Simulation summary

Within optB88-vdW//rev-vdW-DF2, layer of F adatoms on the (100) surface of Ir (supercell area of 1.19 nm²) is found to have an adlayer formation energy per adsorbate at 0.8/nm², with gas-phase F₂ as the reference state of -2.75 eV, an adlayer formation energy per adsorbate at 2.5/nm², with gas-phase F₂ as the reference state of -2.79 eV, an adlayer formation energy per adsorbate at 5.0/nm², with gas-phase F₂ as the reference state of -2.77 eV, an adlayer formation energy per adsorbate at 7.6/nm², with gas-phase F₂ as the reference state of -2.71 eV, an adlayer formation energy per adsorbate at 10.1/nm², with gas-phase F₂ as the reference state of -2.62 eV and an adlayer formation energy per adsorbate at 13.4/nm², with gas-phase F₂ as the reference state of -2.53 eV.
Within r²SCAN+rVV10//rev-vdW-DF2, atomic O adlayer on Al-terminated Ni₂Al₃(101̄1) (supercell area of 1.21 nm²) (remark: not checked against measurements) is found to have an adlayer formation energy per adsorbate at 0.8/nm², with gas-phase O₂ as the reference state of -4.76 eV, an adlayer formation energy per adsorbate at 2.5/nm², with gas-phase O₂ as the reference state of -4.80 eV and an adlayer formation energy per adsorbate at 4.1/nm², with gas-phase O₂ as the reference state of -4.72 eV.
layer of O adatoms on the (100) surface of Rh (supercell area of 1.16 nm²) was studied in r²SCAN+rVV10//rev-vdW-DF2 (remark: the surface itself rearranges), where its adlayer formation energy per adsorbate at 5.2/nm², with gas-phase O₂ as the reference state equals -2.22 eV, its adlayer formation energy per adsorbate at 7.7/nm², with gas-phase O₂ as the reference state equals -2.14 eV and its adlayer formation energy per adsorbate at 10.3/nm², with gas-phase O₂ as the reference state equals -1.93 eV.